AgBC4N4 (space group P-43m) by r2SCAN meta-GGA -> elastic constant (C11) 38.7 GPa, elastic constant (C12) 35.4 GPa, elastic constant (C44) 4.8 GPa
Ag2Ca (space group Imma, orthorhombic) by r2SCAN meta-GGA -> elastic constant (C44) 14.4 GPa, elastic constant (C55) 21.8 GPa, elastic constant (C66) 13.8 GPa
Ti3K4S14 (space group C2/c, monoclinic) by r2SCAN meta-GGA -> elastic constant (C11) 42.0 GPa, elastic constant (C12) 7.8 GPa, elastic constant (C13) 19.4 GPa, elastic constant (C22) 36.9 GPa, elastic constant (C23) 13.7 GPa, elastic constant (C33) 33.6 GPa
Zn2Au6Ag (space group C2/m, monoclinic) by r2SCAN meta-GGA -> elastic constant (C11) 178 GPa, elastic constant (C12) 115 GPa, elastic constant (C13) 117 GPa, elastic constant (C22) 153 GPa, elastic constant (C23) 127 GPa, elastic constant (C33) 170 GPa
W8Nb2Ta (space group C2/m, monoclinic) by r2SCAN meta-GGA -> elastic constant (C44) 110 GPa, elastic constant (C55) 117 GPa, elastic constant (C66) 111 GPa, elastic constant (C15) -12.7 GPa, elastic constant (C25) 0.0 GPa, elastic constant (C35) 14.2 GPa
LaPdCuZn (space group R3m) by r2SCAN meta-GGA -> elastic constant (C11) 134 GPa, elastic constant (C12) 63.4 GPa, elastic constant (C13) 55.3 GPa, elastic constant (C33) 111 GPa, elastic constant (C44) 20.5 GPa, elastic constant (C14) 0.6 GPa
In2Zn2Ti3 (space group Cmmm, orthorhombic) by r2SCAN meta-GGA -> elastic constant (C11) 183 GPa, elastic constant (C12) 60.1 GPa, elastic constant (C13) 63.1 GPa, elastic constant (C22) 201 GPa, elastic constant (C23) 57.7 GPa, elastic constant (C33) 182 GPa
Remeika phase Sn13Ru4La3 by r2SCAN meta-GGA -> elastic constant (C11) 162 GPa, elastic constant (C12) 56.8 GPa, elastic constant (C44) 34.3 GPa
C7H10CoN2O11 (space group P-1, triclinic) by r2SCAN+U+rVV10 -> elastic constant (C11) 28.8 GPa, elastic constant (C12) 19.9 GPa, elastic constant (C13) 12.8 GPa, elastic constant (C22) 49.3 GPa, elastic constant (C23) 21.0 GPa, elastic constant (C33) 70.0 GPa
AlAg2Ca8 (space group C2/m, monoclinic) by r2SCAN meta-GGA (remark: elastically unstable) -> elastic constant (C44) 12.2 GPa, elastic constant (C55) 15.5 GPa, elastic constant (C66) -8.6 GPa, elastic constant (C15) -3.4 GPa, elastic constant (C25) 5.2 GPa, elastic constant (C35) 1.3 GPa
Gd2BaSi3O10 (space group P21/m, monoclinic) by r2SCAN meta-GGA -> elastic constant (C44) 23.1 GPa, elastic constant (C55) 50.4 GPa, elastic constant (C66) 41.3 GPa, elastic constant (C15) -6.2 GPa, elastic constant (C25) 12.9 GPa, elastic constant (C35) -23.0 GPa
Sn3SbF9 (space group Pbcm, orthorhombic) by r2SCAN meta-GGA -> elastic constant (C11) 19.1 GPa, elastic constant (C12) 10.4 GPa, elastic constant (C13) 12.2 GPa, elastic constant (C22) 33.3 GPa, elastic constant (C23) 16.3 GPa, elastic constant (C33) 31.8 GPa